When gaseous Zr(iPr)Cl3 (name: trichloro(isopropyl)zirconium) is calculated with binary-encounter-Bethe (BEB) theory on G0W0 levels//ωB97X-D3(BJ) (remark: not checked against measurements), the σ_ion (total, electron impact, 70 eV) is 23.4 Å², the σ_ion (total, electron impact, 100 eV) is 22.5 Å², the σ_ion (total, electron impact, 200 eV) is 17.5 Å², the σ_ion (total, electron impact, 500 eV) is 10.1 Å² and the σ_ion (total, electron impact, 1000 eV) is 6.06 Å². When vanadium incorporated on the Si sublattice adjacent to a Si vacancy in 4H-SiC (on the hexagonal site of Si and the quasi-cubic site of Si, net spin 1 μB at charge -2 and 0 μB at charge -3) is calculated with DD-r2SCAN + one-dimensional multiphonon theory with HSE06 coupling (remark: the spin is unsure; may be a broken-symmetry spin state; such values missed their lab check badly, and real capture can be far faster), the electron trapping cross-section at room temperature, direct multiphonon mechanism, trap charge -2 before capture is 1.1e-20 cm². We ran PBEsol on HSE06 geometries on a Zn–Zn defect pair (Zn_Ga–Zn_Ga) in hexagonal GaN (charge -1, spin 1/2, about Cs symmetry, nucleus: Ga with 4 N at 1.93 to 1.96 Å, 4.91 Å from the atom with the most spin, mean of 2 alike) (remark: the isotropic part lacks core polarization) and found that its isotropic hyperfine parameter a(⁶⁹Ga) is -9.66 MHz and its ⁶⁹Ga anisotropic hyperfine parameter b (A∥ = a + 2b) is 2.60 MHz. When an oxygen divacancy (V_O–V_O) in theta-Al2O3 [C2/m, no. 12] (charge -1, spin 1/2, on the O site with 3 Al at a mean 1.83 Å and the O site with 3 Al at a mean 1.79 Å, about C1 symmetry, nucleus: O with 4 Al at 1.79 to 2.07 Å, 2.07 Å from the atom with the most spin) is calculated with DD-PBE0 on HSE06 geometries, the isotropic ¹⁷O hyperfine constant A_iso is -38.4 MHz, the anisotropic part b of the ¹⁷O hyperfine interaction (A∥ = a_iso + 2b) is -4.63 MHz, the e²qQ/h for ¹⁷O is -1.71 MHz and the spin density integrated over the atom's Voronoi cell is 0.034 electrons. When atomic F adsorbed on Hf/N-terminated HfN(100) is calculated with detailed balance with unit sticking on RPBE//rev-vdW-DF2 (remark: the same calculation in rev-vdW-DF2 missed its lab check on binding energies), the log10 of the thermal desorption rate constant k_des in s⁻¹ at 200 °C is -48.8, the log10 of the thermal desorption rate constant k_des in s⁻¹ at 300 °C is -37.8 and the log10 of the thermal desorption rate constant k_des in s⁻¹ at 400 °C is -30.0. When an O atom (bonded to 2 In and 1 Ga; 3.56 Å from the defect) at interstitial H (charge +1; as a hydroxyl; nearest metals Ga at 2.4 Å, Ga at 2.4 Å, Zn at 2.6 Å, Zn at 2.7 Å and In at 2.8 Å) in non-crystalline In–Ga–Zn oxide with [In]:[Ga]:[Zn] = 1:2:1 is calculated with r2SCAN (remark: such values missed their lab check; a learned potential made the glass), the ¹⁷O NMR quadrupolar coupling parameter C_Q is 5.04 MHz and the quadrupolar asymmetry parameter η_Q is 0.44. When the reaction MoCp2Cl2* → Mo(cyclo[CCHCHCHCH])CpCl2* + H* on Mo(110) precovered with 1.7 (Cp) per nm² (1.75 nm² cell) is calculated with harmonic transition-state theory on RPBE//rev-vdW-DF2 (remark: the barrier may be too low, as DFT didn't follow the whole path; any barrier to entering the layer is left out; may be too fast, as any rise to the separated fragments isn't counted), the log10(reaction probability per collision from the gas) at 300 °C, site blocking by the layer ignored is -6.7. When the gas-phase dissociative ionization e⁻ + CoCp(PMe3) → Co(PMe3)⁺ + Cp + 2 e⁻ is calculated with B2GP-PLYP-D3(BJ)//ωB97X-D3(BJ) (remark: not checked against measurements), the thermodynamic threshold energy at 0 K is 9.29 eV. We ran DD-PBE0 on HSE06 geometries on a Li–W defect pair (Li_Zn–W_In) in monoclinic InGaZnO4 [P2/m, no. 10] (Ga and Zn ordered in rows, charge 0, spin 1, on the In site with 6 O at a mean 2.19 Å, about C1 symmetry, nucleus: In with 6 O at 2.15 to 2.25 Å, 3.3 Å from the atom with the most spin) (remark: sensitive to the k-mesh; the isotropic part lacks core polarization) and found that its isotropic part of the ¹¹⁵In hyperfine interaction is 290 MHz and its ¹¹⁵In dipolar hyperfine coupling T (A∥ = A_iso + 2T) is 3.11 MHz. When the reaction 1/2 Br2(g) → Br(surface) on initially unpassivated iridium (100) surface with bromine adsorbed to an areal density of 13.6 atoms/nm² (1.18 nm² cell) is calculated with RPBE//r2SCAN+rVV10 (remark: r2SCAN+rVV10 missed its lab check; a rebuilt layer, which a real surface needn't reach), the average ΔE of reaction over the coverage range from zero to the present coverage is -0.63 eV and the interval-averaged reaction energy (coverage from 10.2/nm² to the current coverage) is -0.08 eV. When the reaction O-Si(NCO)3* + H2O → O-Si(NCO)2(OH)* + HNCO (co-reactant's ligand exchange; following O-H* + Si(NCO)4 → O-Si(NCO)3* + HNCO; the grafted Si is bonded to one O of the surface) on α-cristobalite SiO2(101) with 4.9 single silanols per nm² (1.63 nm² cell) is calculated with transition-state theory on RPBE//r2SCAN+rVV10 (remark: r2SCAN+rVV10 missed its lab check on barriers), the common logarithm of the reaction rate in s⁻¹ per open site under 1 Torr of reactant gas at 100 °C is -11.2, the common logarithm of the reaction rate in s⁻¹ per open site under 1 Torr of reactant gas at 200 °C is -8.8, the common logarithm of the reaction rate in s⁻¹ per open site under 1 Torr of reactant gas at 300 °C is -7.2, the common logarithm of the reaction rate in s⁻¹ per open site under 1 Torr of reactant gas at 400 °C is -6.1, the log10 of the first-order rate constant in s⁻¹ for barrier crossing from the adsorbed state at 100 °C is -4.7 and the log10 of the first-order rate constant in s⁻¹ for barrier crossing from the adsorbed state at 200 °C is -1.4. We ran transition-state theory on r2SCAN+rVV10 on the reaction CH3* + H* → CH4(g) (recombinative desorption) at two top atoms that face each other across a trough (Si-CH3 and Ge-H) on otherwise H-passivated Si(110) surface (1.25 nm² cell) (remark: this method missed its lab check on barriers) and found that its log₁₀(k_f / s⁻¹) from the initial state, T = 400 °C is -5.8, its log₁₀(k_f / s⁻¹) from the initial state, T = 600 °C is -1.5, its log₁₀(k_f / s⁻¹) from the initial state, T = 800 °C is 1.3 and its log₁₀(k_f / s⁻¹) from the initial state, T = 1000 °C is 3.1.